Computed values

## rock-salt neodymium mononitride
r²SCAN + spin-orbit coupling results
remark: The undoped crystal's own electrons and holes change the coefficient by 10 μV/K or more up to 10¹⁹ per cm³ at 300 K, up to 10²⁰ at 600 K and up to 10²⁰ at 900 K, and the second set's often at heavier doping and lower temperature too. Those values, of which some even have their sign reversed, hang on the gap, and on giving electrons and holes the same relaxation time. r2SCAN usually makes a gap too narrow. In the DFT code and without spin-orbit coupling, HSE06 gives these bands a gap of 0.58 eV
300 K thermoelectric power (TEP) without doping: -109 uV/K
600 K thermoelectric power (TEP) without doping: -57 uV/K
900 K thermoelectric power (TEP) without doping: -34 uV/K